Computed values

With rev-vdW-DF2, we obtain for MoCl5 adsorbed on the Mo(110) surface precovered with 10.7 × 10^14 O atoms/cm² (1.12 nm² surface supercell) (remark: the layer rearranges into a higher form than its reference, and a lower one may exist; it may split as it lands; the layer has a lower arrangement that the search missed) a shortest Mo_ads–Mo_surf distance of 2.88 angstrom, a minimum adsorbate–surface Cl–Mo distance of 2.46 angstrom and a longest Mo-Cl bond length in the adsorbate of 2.60 angstrom.